| formula | space group | case | functional | remark | result |
|---|---|---|---|---|---|
| monoclinic Hf2Ti2GeSi7 | C2 | - | vdW-DF3-opt1 | - | density of states within about 0.4 eV of the Fermi level 0.356 states/eV per atom |
| TaIr2 | - | (010) film, about 12 Å thick, with Co for the outermost Ir | GGA-PBEsol | - | mean distance to the nearest neighbour 2.637 Å; height between the outermost atoms 9.633 Å; distance from a replaced site to the nearest atom of the rest of the film 2.571 Å |
| rhombohedral Ga4BAs3Sb2 | R3m | (11-20)-oriented surface, 6.0 Å film | GGA-PBEsol | - | surface energy 0.68 J/m² |
| orthorhombic Sc3GaO6 | Cmc21 | point defect Cd_Ga, 1 in 4 | r²SCAN | - | theoretical widest gap near the Fermi level 4.280 eV; theoretical gap between filled and empty levels 0.000 eV |
| orthorhombic RbLi2F3 | Immm | (100)-oriented surface, 5.8 Å film | r²SCAN | - | ionization energy 7.10 eV |
| rhombohedral K2AgNiBr6 | R-3 | - | mBEEF | - | magnetic moment 0.10 μB per atom |
| Ti5NbNi6Ag3 | Cm | far pair | HSE | - | density of states within about 0.4 eV of the Fermi level 0.565 states/eV per atom |
| trigonal LaIrZn | P31m | point defect Ga_Zn, 1 in 9 | r²SCAN | - | lattice constant a 7.310 Å; lattice constant c 4.059 Å; mean distance from the doped site to its 12 nearest neighbours 3.053 Å; change in volume per atom 0.192 % |
| trigonal Pb2CdTe3 | P-3m1 | (11-20)-oriented surface, 11.1 Å film | N12-SX | - | ionization energy 4.94 eV |
| tetragonal In4Sn5 | I4/mmm | neutral point defect Va_Sn (next to 8 In and 4 Sn), 27-atom cell | r²SCAN | - | density of states within about 0.4 eV of the Fermi level 0.464 states/eV per atom |
| orthorhombic MgHf3N | Cmcm | (110)-oriented surface, 6.3 Å film | BEEF-vdW | - | work function 3.56 eV |
| VTaC2 | - | (100) film, about 13 Å thick | HSEsol | - | work function 3.92 eV |
| monoclinic BaTiS4 | C2/c | (001)-oriented surface, 11.1 Å film | HISS | - | theoretical smallest direct gap 2.831 eV |
| monoclinic ScNbO4 (scandium orthoniobate) | C2/c | (010)-oriented surface, 15.7 Å film | r²SCAN | doubtful: the cells may differ in a second way, such as a distortion that only some of them made, so their differences needn't come from the stated change | ionization energy 7.16 eV |
| monoclinic MgCd2Zn3Te6 | Pm | - | GGA-PBEsol | - | theoretical widest gap near the Fermi level 0.955 eV; theoretical gap between filled and empty levels 0.955 eV |
| tetragonal Mg4Y5Ag | P4/mmm | point defect Hf_Y (site 3 of 3), 1 in 20 | r²SCAN | - | lattice constant a 3.752 Å; lattice constant c 18.83 Å; mean distance from the doped site to its 14 nearest neighbours 3.336 Å; change in volume per atom -1.209 % |
| monoclinic B8PAs6Sb | Cm | neutral point defect Va_B (site 4 of 8), 32-atom cell, from the pure elements | HSE | doubtful: it includes the strain energy of another functional's geometry | formation energy 1.93 eV |
| tetragonal ZrCrB | P4/nmm | (001)-oriented surface, 20.1 Å film | rev-vdW-DF2 | - | work function 3.82 eV |
| monoclinic Cd2Ge2As3P | C2 | - | DFT-LDA | - | formation energy -0.06 eV per atom |
| Ba2ZnO3 | C2/c | Si substituting for O (site 1 of 4), 1 in 12 | HSE | - | substitution energy 5.71 eV |
| trigonal Cd3STe2 | P3m1 | point defect Ag_Cd (next to 1 S and 3 Te), 8.33% Ag | GGA-PBEsol | doubtful: the moment doesn't fit the electron count, so bands are partly filled on this k-mesh | net spin moment of the cell 0.533 μB; largest spin moment on one atom 0.070 μB |
| triclinic Ba2AuN2 | P-1 | neutral point defect Va_Ba, 30-atom cell | r²SCAN | - | density of states within about 0.4 eV of the Fermi level 0.542 states/eV per atom |
| tetragonal V2Al3 | P4/m | point defect Cd_Al (next to 6 Al and 6 V), 1 in 18 | r²SCAN | - | lattice constant a 6.043 Å; lattice constant c 3.951 Å; mean distance from the doped site to its 12 nearest neighbours 2.785 Å; change in volume per atom 1.213 % |
| monoclinic CoI3 | C2/m | point defect Cl_I (site 1 of 2), 1 in 24 | r²SCAN+rVV10 | - | lattice constant a 6.637 Å; lattice constant b 11.40 Å; lattice constant c 6.799 Å; mean distance from the doped site to its 2 nearest neighbours 2.310 Å; change in volume per atom -0.859 % |
| cubic K2ZrTaO6 | Fm-3m | point defect Nb_Zr, 1 in 4 | GGA-PBEsol | - | substitution energy -0.35 eV |
| monoclinic PtPdTe4 | C2/m | (110)-oriented surface, 4.0 Å film | r²SCAN+D3(BJ) | - | density of states within about 0.2 eV of the Fermi level 0.653 states/eV per atom |
| tetragonal Tl2ZnSiTe4 | I-42m | (100)-oriented surface, 8.3 Å film | vdW-DF2 | - | electron affinity 4.88 eV |
| LaHfNbN3 | P21/m | - | HSE | - | density of states within about 0.4 eV of the Fermi level 0.247 states/eV per atom |
| Rb2HgGeSe4 | I-4 | (100) surface, 11.6 Å film | N12-SX | - | ionization energy 5.62 eV |
| Hg2SeS | P21/m | - | PBEsol+D3 | doubtful | hole mass (harmonic mean over directions) 0.692 m_e |
| monoclinic Nb8W2Mo | C2/m | (001)-oriented surface, 12.2 Å film | r²SCAN | doubtful: it includes the strain energy of another functional's geometry | surface energy 2.95 J/m² |
| hexagonal La2PtAs2 | P63/mmc | - | PET-OMat-S (machine-learned potential) | - | volume 25.5 Å³ per atom |